Calculated properties

Calculations on a single Pt-for-Al substitution in the terminating Al plane of NiAl(100) with rev-vdW-DF2 yield a height of the platinum atom over the uppermost atoms of the pristine surface of 0.05 Å, a Pt displacement from the ideal lattice site of 0.05 Å, a closest platinum–aluminum contact distance of 2.64 Å, a closest platinum–nickel contact distance of 2.65 Å, a net Bader charge of Pt of -1.66 e and a Δr$_{max}$ (host atoms) of 0.24 Å.
With transition-state theory on r2SCAN+rVV10, we obtain for the reaction Si-O + CH3OH → Si-OCH3 + H-O of one molecule with one Si-O bond in hydrogen-free a-SiOC containing 9 at.% carbon (Si$_{42}$C$_{10}$O$_{64}$ cell) (a single typical 1.63 Å bond between the attacked Si (bound to 4 O) and the leaving O (bound to 2 Si, bond angle 134°)) (remark: not checked against measurements; the glass is a bond-switching model; may be several orders of magnitude too high; no tunnelling or back reaction) an intrinsic rate constant at 25 °C with the molecule in place at the bond (log10 of the value in s⁻¹) of -21.0 and a common logarithm of the rate per bond in s⁻¹ at sorption equilibrium with 1 bar of gas at 25 °C of -21.0.
Calculations on substitutional N on an O site with added H near the amorphous Al$_{2}$O$_{3}$/amorphous In$_{3}$GaZn$_{2}$O$_{8}$ interface (2.4 Å into the a-In$_{3}$GaZn$_{2}$O$_{8}$ from interface 1) with HISS (remark: one site in one model; shallow levels aren't counted; the passivant doesn't stay bonded at the defect; includes a wider rearrangement of the stack; a more oxidized form may be more stable; its depth differs with its charge) yield a stable charge state at the a-In$_{3}$GaZn$_{2}$O$_{8}$ VBM of 6 e and a stable charge state at the CBM of amorphous In$_{3}$GaZn$_{2}$O$_{8}$ of 0.00 e.
Calculations on the gas-phase dissociative ionization e⁻ + Co(SiH3)(CO)3 → Co(SiH3)(CO)2 + CO⁺ + 2 e⁻ with CCSD(T)//ωB97X-D3(BJ) (remark: not checked against measurements; some of this molecule's thresholds have a large triples correction; a ground state's spin is unsure) yield a minimum energy thermochemically required for the reaction at 0 K of 16.22 eV.
With PBEsol ΔSCF on r2SCAN+rVV10 geometries, we obtain for an O atom (bonded to H and C; donating an H bond to O) of intact adsorbed EtCOOH on hydroxylated monoclinic ZrO2(-111), with 4.5 bridging OH per nm² (coverage 0.75 per nm²) (remark: its lab check passed, but had no case like this; at best metastable, as a reacted form is lower; a bond of the surface opens) a BE(O 1s) relative to E$_{vac}$ of the surface prior to adsorption (single-line experimental calibration) of 537.48 eV and an O 1s BE shift from the substrate signal of 2.65 eV.
Calculations on a gallium substitutional complexed with a chromium interstitial in c-Si (charge 0, spin 5/2, about C3v symmetry, nucleus: Si with 4 Si at 2.32 to 2.35 Å, 4.82 Å from the atom with the most spin, mean of 3 alike) with PBEsol on HSE06 geometries yield a spin-up minus spin-down electron count in the atom's Voronoi cell of 0.029 electrons.
With HSE06 hybrid DFT, we obtain for a hafnium substitutional on germanium complexed with a missing oxygen atom in α-quartz GeO$_{2}$ (charge +1, spin 1/2, about C1 symmetry, nucleus: O with 2 Ge at 1.74 to 1.78 Å, 1.78 Å from the atom with the most spin) (remark: this charge is never the stable one) an atomic p spin population ρ$_{p}$ (PAW sphere) of 0.106 electrons.
With optB88-vdW//rev-vdW-DF2, we obtain for Al(CH$_{3}$)$_{2}$ adsorbed on an aluminum-terminated RuAl(100) slab precovered with 16.7 oxygen atoms per nm² (A = 1.07 nm²) (remark: the same calculation in rev-vdW-DF2 missed its lab check on clean surfaces; the surface itself rearranges; the layer rearranges into a lower form than its reference; an adsorbed state may be short-lived; it binds differently on the clean surface) an adsorption energy penalty vs. the clean surface (positive = weaker binding) of -2.73 eV.
Calculations on a Zn atom (bonded to 5 O; 2.35 Å from the defect) at interstitial H (charge -1; as a hydroxyl; nearest metals Zn at 2.2 Å, Zn at 2.4 Å, Zn at 2.4 Å, Zn at 2.4 Å and Zn at 2.7 Å) in amorphous Ga-Zn oxide (Ga:Zn = 1:2) with r2SCAN meta-GGA (remark: such values missed their lab check; a learned potential made the glass; metals trap two of the electrons, and in HSE06 such forms are almost never as stable as charge +1; includes a lasting rearrangement of the glass) yield an electric quadrupole interaction constant C_Q(⁶⁷Zn) of -16.9 MHz and an asymmetry η$_{Q}$ of the quadrupole coupling tensor of 0.53.
With r2SCAN+rVV10, we obtain for germanium (100) surface, initially bare with p(2×2) buckled dimers, with 1.6 × 10¹⁴ S atoms/cm² adsorbed (cell area 1.28 nm²) (remark: a rebuilt layer, which a real surface needn't reach) a Q$_{Bader}$ (mean, before modification) of surface Ge that ends up bonded to 1 added S of 0.00 e, a mean net atomic charge (Bader) after modification, surface Ge with 1 added S neighbours of 0.27 e, a pre-modification average Ge–Ge back-bond distance (bonds that remain unbroken) at surface Ge sites that bind 1 added S of 2.497 Å and a d$_{bb}$(Ge–Ge), mean over intact back bonds, after modification, surface Ge bonded to 1 added S of 2.512 Å.
Calculations on an extra Ag atom in amorphous GeSe (charge -1, mean over cells' lowest sites) with r2SCAN meta-GGA (remark: a learned potential made the glass) yield a net Bader charge of Ag of 0.23 e and a total magnetisation of 0.0 μB.
With r2SCAN+rVV10, we obtain for the reaction Y* + 3 F* + 3 HCl(g) → YCl3(g) + 3 HF(g) at the added Y atom (originally bonded to 6 F) on YF$_{3}$(010) + 1 YF$_{3}$ unit (cell area 1.66 nm²) (remark: this method missed its lab check on which materials etch) an energy of the overall reaction per atom removed of 3.61 eV.